{"formula": "gas-phase reaction Sn(nBu)Cl3 → SnCl3 + nBu", "xc": "PBE0-D3(BJ)", "bond dissociation energy at 298 K (as an enthalpy) [kJ/mol]": 266.6, "ΔS(298 K, 1 bar) for the reaction [J/(mol K)]": 193}
{"formula": "1L-MoS2 after adsorption of 1.4 F/nm²", "case": "reaction HF(g) → F(surface) + 1/2 H2(g), 1.40 nm² cell", "xc": "RPBE//r2SCAN+rVV10", "remark": "not checked against measurements", "ΔEr averaged over coverage from 0 to this value [eV]": 2.15}
{"formula": "C36 NbZn2", "case": "r2SCAN structure", "xc": "PBEsol + Boltzmann transport with a constant relaxation time", "remark": "the same calculation in r2SCAN missed its lab check on Hall coefficients for a constant mean free path; the mean Hall coefficient's sign depends on the scattering that is assumed", "low-field Hall coefficient R0 for H ∥ a at T = 295 K [×10⁻¹⁰ m³/C]": -1.93, "normal Hall coefficient at 295 K in a weak magnetic field parallel to c (negative for n-type conduction) [×10⁻¹⁰ m³/C]": -1.81, "ordinary Hall effect (OHE) coefficient averaged over orientations at 295 K (weak field, negative for electrons) [×10⁻¹⁰ m³/C]": -1.89}
{"formula": "clean Ru(0001)", "case": "reaction Hf(NMe2)4 → C8H23HfN4* + H* (by C-H scission; Hf(NMe2)4 = tetrakis(dimethylamido)hafnium) at a full inhibitor layer of 2,2,6,6-tetramethyl-3,5-heptanedione (enol) (bound by Hthd → C11H19O2* + ½ H2; 1.9 per nm²), 1.57 nm² cell", "xc": "r2SCAN+rVV10", "atoms-in-molecules (AIM) charge of the reacting Ru atom at the transition state [e]": 0.03, "atoms-in-molecules (AIM) charge of the reacting C atom at the transition state [e]": 0.59, "atoms-in-molecules (AIM) charge of the reacting H atom at the transition state [e]": -0.18}
{"formula": "reaction Al(CH3)3(g) + SiHCl3(g) → Al(SiCl3)(CH3)2(g) + CH4(g)", "xc": "transition-state theory with Eckart tunneling on r2SCAN-D4//ωB97X-D3(BJ)", "remark": "not checked against measurements", "log10(k∞/cm³ molecule⁻¹ s⁻¹) at 100 °C": -26.9, "log10(k∞/cm³ molecule⁻¹ s⁻¹) at 200 °C": -24.4, "log10(k∞/cm³ molecule⁻¹ s⁻¹) at 300 °C": -22.7, "log10(k∞/cm³ molecule⁻¹ s⁻¹) at 400 °C": -21.4}
{"formula": "amorphous Ga2O3", "case": "one H2O molecule, at one cell's lowest site, centred 2.59 Å from the nearest atom of the undisturbed glass, closest contact H to O 1.43 Å, at rest", "xc": "r2SCAN+rVV10", "remark": "a learned potential made the glass; bonds of the glass change; for the intact gas, which may also react with the glass", "7th highest harmonic frequency of the guest (host atoms fixed) [cm⁻¹]": 480, "8th highest harmonic frequency of the guest (host atoms fixed) [cm⁻¹]": 320, "9th highest harmonic frequency of the guest (host atoms fixed) [cm⁻¹]": 230}
{"formula": "Mg + Ti system (two neutral atoms in free space)", "case": "lowest electronic state found, spin-unrestricted", "xc": "scalar-relativistic MP2", "remark": "unlike r2SCAN's", "excess of α over β electrons at an interatomic distance of 1.4 Å": 0.00, "excess of α over β electrons at an interatomic distance of 1.5 Å": 0.00, "excess of α over β electrons at an interatomic distance of 1.6 Å": 0.00, "excess of α over β electrons at an interatomic distance of 1.8 Å": 0.00}
{"formula": "Zn + Zr system (two neutral atoms in free space)", "case": "lowest electronic state found", "xc": "scalar-relativistic r2SCAN", "HOMO energy at 1.3 Å [eV]": -3.47, "HOMO energy at 1.4 Å [eV]": -3.66, "HOMO energy at 1.5 Å [eV]": -3.83, "HOMO energy at 1.6 Å [eV]": -3.81, "HOMO energy at 1.8 Å [eV]": -3.80, "HOMO energy at 2 Å [eV]": -3.77}
{"formula": "lone zinc atom on a free-standing one-layer 1T-PtS2 membrane with two S vacancies, one in each face and as near each other as possible", "xc": "HSE06+rVV10 on r2SCAN+rVV10 geometries", "remark": "not checked against measurements; the empty opening is metastable; a trap on the path costs more to leave", "through-plane migration barrier across the sheet from the landing site [eV]": 0.87}
{"formula": "tetragonal Al4Ca", "sg": "I4/mmm, No. 139", "case": "0.2 at.% excess Al", "xc": "PBEsol + transition-state theory with r2SCAN vibrations", "remark": "the same calculation in r2SCAN missed its lab check on diffusion in compounds; a lower path may exist", "Ea(Al, ∥ c, 300 °C) for net transport, non-tracer [eV]": 0.72, "base-10 logarithm of the net-transport diffusion coefficient of aluminum along [001], as distinct from its tracer value, in cm²/s at 100 °C": -12.2, "base-10 logarithm of the net-transport diffusion coefficient of aluminum along [001], as distinct from its tracer value, in cm²/s at 300 °C": -8.8, "base-10 logarithm of the net-transport diffusion coefficient of aluminum along [001], as distinct from its tracer value, in cm²/s at 400 °C": -7.8}
{"formula": "amorphous 1:3:2 indium-gallium-zinc oxide", "case": "In atom (neighbours O at 2.04, 2.07, 2.11, 2.15 and 2.34 Å; nearest metal Ga at 3.25 Å; 5.06 Å from the defect) at an O vacancy (charge +1; the missing O was bonded to 1 In and 2 Zn; nearest metals In at 2.0 Å, Zn at 2.0 Å, Zn at 2.5 Å, In at 3.4 Å and In at 3.4 Å)", "xc": "LAK on r2SCAN geometries", "remark": "not checked against measurements; a learned potential made the glass; the isotropic part lacks core polarization; this form is never the stable one in HSE06", "isotropic hyperfine parameter a for In-115 [MHz]": 38.1, "smallest-magnitude principal value of the ¹¹⁵In hyperfine tensor [MHz]": 37.5, "¹¹⁵In HFCC (intermediate-magnitude principal component) [MHz]": 37.9, "¹¹⁵In HFCC (largest-magnitude principal component) [MHz]": 38.9}
{"formula": "an O vacancy in amorphous In-Ga-Zn oxide (In:Ga:Zn = 1:1:2)", "case": "162-atom sample no. 4", "xc": "HSE06 (relaxed in HSE06)", "remark": "a learned potential made the glass; not checked against measurements; corrected for the glass's own relaxation", "percolation barrier for migration, referenced to the deepest site, charge +2 [eV]": 1.07}
{"formula": "tetragonal VAl3(103) surface", "sg": "I4/mmm, No. 139", "case": "outer planes as cut: Al/Al/Al/V at depths of 0.0/0.6/1.1/1.7 Å, axes: 3.8 × 3.8 × 8.3 Å", "xc": "RPBE//rev-vdW-DF2", "remark": "not checked against measurements", "E_surf (at mid-range chemical potentials) [J m-2]": 1.53}
{"formula": "an O vacancy with added N near the interface of amorphous HfO2 on amorphous InGaZn4O7", "case": "2.7 Å into the amorphous InGaZn4O7 from interface 1", "xc": "HSE06 hybrid DFT", "remark": "one site in one model", "net magnetic moment (spin only) in charge state +3 [μ_B]": 2, "nearest-neighbor distance of the N atom, to O, charge state +3 [angstrom]": 1.241, "IAO charge of the N atom, charge state +3 [e]": -0.32, "Hirshfeld spin population of the most spin-polarized atom, N, charge state +3 [μ_B]": 1.10}
{"formula": "hexagonal wurtzite AlN(0001) slab between the Ti-terminated (111) surfaces of two TiN electrodes shorted together", "case": "8 cation planes thick, rock-salt TiN strained to fit the film, abrupt single-domain model, planes counted from the interface that the polarization points away from", "xc": "r2SCAN+rVV10", "remark": "not checked against measurements", "out-of-plane polar cation–anion displacement in cation layer 7 [angstrom]": 0.59, "out-of-plane polar cation–anion displacement in cation layer 8 [angstrom]": 0.63}
{"formula": "gas-phase reaction AuBr → Au + Br", "xc": "a collision-limit estimate on PBE0-D3(BJ)", "remark": "not checked against measurements", "log₁₀ of the upper-bound high-pressure-limit rate coefficient in s⁻¹ at 200 °C": -13.4, "log₁₀ of the upper-bound high-pressure-limit rate coefficient in s⁻¹ at 300 °C": -8.6, "log₁₀ of the upper-bound high-pressure-limit rate coefficient in s⁻¹ at 400 °C": -5.2}
{"formula": "anatase-type TiO2 containing 1 oxygen vacancy and 2 Ti-site Bi for every 12 formula units", "case": "lowest arrangement found, stress-free, space group P1, the ideal anatase cell's axes a ≤ b, single domain at 0 K and fixed strain", "xc": "r2SCAN+rVV10 with PBEsol's Born charges and ε∞", "remark": "this method missed its lab check; the anatase cell is partly reconstructed", "orientationally averaged static dielectric constant": 27.7, "static dielectric tensor component εaa": 28.6, "εb(0)": 29.2, "static permittivity εc": 25.2}
{"formula": "gas-phase DEA reaction GeH(CF3) + e⁻ → Ge(CF3) + H⁻", "xc": "ωB97M-V//ωB97X-D3(BJ)", "remark": "not checked against measurements", "thermochemical threshold Eth(0 K) [eV]": 2.15}
{"formula": "the gas-phase reaction InCl3(NMe3) → InCl3 + NMe3", "xc": "a collision-limit estimate on PBE0-D3(BJ)", "remark": "not checked against measurements", "log₁₀ of the upper-bound high-pressure-limit rate coefficient in s⁻¹ at 200 °C": 2.7, "log₁₀ of the upper-bound high-pressure-limit rate coefficient in s⁻¹ at 300 °C": 5.5, "log₁₀ of the upper-bound high-pressure-limit rate coefficient in s⁻¹ at 400 °C": 7.4}
{"formula": "alpha-Al2O3", "sg": "R-3c, No. 167", "case": "Si_{Al}-Va_{O} complex, charge -2, spin 1/2, about C1 symmetry, nucleus: O with 4 Al at 1.84 to 2.16 Å, 3.29 Å from the atom with the most spin", "xc": "r2SCAN on HSE06 geometries", "eQV_zz/h at the ¹⁷O nucleus [MHz]": 2.19, "net spin within the atom's Voronoi cell [electrons]": 0.026}
{"formula": "reaction Co(Me-amd)* + H* → Co* + HMe-amd* on Co/Si-terminated CoSi(100)", "case": "HMe-amd: N,N'-dimethylacetamidine, Me-amd: N,N'-dimethylacetamidinate", "xc": "rev-vdW-DF2", "remark": "the saddle is only one stage's, and another may be higher; DFT didn't follow the whole path", "Co-N bond length in the transition state (breaking bond) [angstrom]": 2.03, "dTS(N-H), forming bond [angstrom]": 1.55, "magnitude of the imaginary vibrational wavenumber at the saddle point, slab kept rigid [cm⁻¹]": 1186, "transition-state net Bader charge of the adsorbate [e]": -0.40, "ΔZPE‡ (forward) [eV]": -0.10}
{"formula": "gas-phase dissociative ionization e⁻ + SiCl2(NMe2)2 → SiCl(NMe2)2⁺ + Cl + 2 e⁻", "xc": "B2GP-PLYP-D3(BJ)//ωB97X-D3(BJ)", "remark": "not checked against measurements", "thermochemical threshold Eth(0 K) [eV]": 10.58}
{"formula": "3C-SiC (F-43m) containing 1.8×10²¹ cm⁻³ of substitutional Te_Si (3.7% of the Si sublattice)", "case": "periodic array of neutral dopants, at the undoped r2SCAN lattice, site symmetry -43m, no spin-orbit coupling", "xc": "HSE06 on r2SCAN geometries", "remark": "this method missed its lab check; another form is close in energy, and other methods may prefer it", "optical effective mass m*_opt from rigidly filling the undoped host's conduction band with as many electrons [m_e]": 0.413, "unscreened free-carrier plasma energy from rigid filling of the undoped host's conduction bands to the same electron concentration [eV]": 3.46}
{"formula": "Ga + Mo system (two neutral atoms in free space)", "case": "lowest electronic state found, relative to the separate atoms", "xc": "scalar-relativistic Hartree-Fock", "remark": "not checked against measurements", "energy relative to the separated atoms at R = 2.2 Å [eV]": 1.338, "energy relative to the separated atoms at R = 2.4 Å [eV]": 0.453}
{"formula": "amorphous Si40O70 (SiOₓ, x = 1.75)", "case": "reaction Si-O + NH3 → Si-NH2 + H-O of one molecule with one Si-O bond, at one 1.63 Å bond picked for a low transition state, with the attacked Si bonded to 4 O, and the leaving O to 2 Si at an angle of 137° to the bond", "xc": "PBE0-D3(BJ) on r2SCAN+rVV10 geometries", "remark": "the glass is a bond-switching model", "theoretical E_LUMO − E_HOMO at Γ for the starting cell without the molecule [eV]": 6.54, "theoretical supercell band gap at Γ with the unreacted molecule nearby [eV]": 6.58, "theoretical Eg(Γ) at the transition state [eV]": 6.62, "theoretical Γ-point band gap of the product supercell [eV]": 6.64}
{"formula": "free-standing (001) slab of monoclinic (P21/c) ZrO2 with 8 cation layers", "case": "with 2 H2O taken up on each face per 27 Å² cell", "xc": "r2SCAN+rVV10", "remark": "not checked against measurements; rough", "ΔE(S→T) [eV]": 4.5}
{"formula": "an isolated pair of neutral O and Mg atoms", "case": "lowest electronic state found, spin-unrestricted", "xc": "scalar-relativistic r2SCAN", "spin-squared expectation value ⟨S²⟩ at 0.7 Å": 0.00, "spin-squared expectation value ⟨S²⟩ at 0.8 Å": 0.00, "spin-squared expectation value ⟨S²⟩ at 0.9 Å": 0.00, "spin-squared expectation value ⟨S²⟩ at 1 Å": 0.48, "spin-squared expectation value ⟨S²⟩ at 1.1 Å": 0.66, "spin-squared expectation value ⟨S²⟩ at 1.2 Å": 0.57}
{"formula": "SiH3* on Si-terminated NiSi2(111)", "xc": "rev-vdW-DF2", "shortest bond between an Si atom of the adsorbate and an Si atom of the surface [angstrom]": 2.34, "intra-adsorbate Si–H bond length [angstrom]": 1.50}
{"formula": "gas-phase reaction SiH3(OSiH3) → SiH3 + OSiH3", "xc": "a collision-limit estimate on ωB97M-V//PBE0-D3(BJ)", "remark": "not checked against measurements", "log₁₀ of the upper-bound high-pressure-limit rate coefficient in s⁻¹ at 200 °C": -40.6, "log₁₀ of the upper-bound high-pressure-limit rate coefficient in s⁻¹ at 300 °C": -30.3, "log₁₀ of the upper-bound high-pressure-limit rate coefficient in s⁻¹ at 400 °C": -23.0}
{"formula": "gaseous Mo(C2H4)(CO)2", "case": "name: dicarbonyl(ethylene)molybdenum", "xc": "B2GP-PLYP-D3(BJ)//ωB97X-D3(BJ)", "remark": "not checked against measurements; a ground state's spin is unsure", "IP_ad [eV]": 7.41}
{"formula": "amorphous SiO2 with 4.1 OH per nm²", "case": "band of the bend of OH bonded to Si (mixed with the Si-O stretch of OH bonded to Si; motion of the slab's own bonds; the 4th highest in wavenumber of 4 such; one mode per cell) at the reacting site after the step O-H* + O-MoCl4* → (O)2MoCl3* + HCl (earlier: MoCl5 binds at O-H and loses Cl as HCl), 1.5 nm² cell", "xc": "rev-vdW-DF2", "remark": "not checked against measurements; one small patch, and a learned potential made the glass; the product may have lower forms", "per-cell infrared absorption intensity for light polarized normal to the surface [km/mol]": 2.9}
{"formula": "CH3CH2NHCH3 adsorbed on Rh(111)", "xc": "r2SCAN+rVV10//rev-vdW-DF2", "remark": "the same calculation in rev-vdW-DF2 missed its lab check; the slab's lower magnetic state isn't used", "E_ads (negative if bound) [eV]": -1.66, "E_f [CH4(g)/NH3(g)/H2(g) reference] [eV]": 1.08}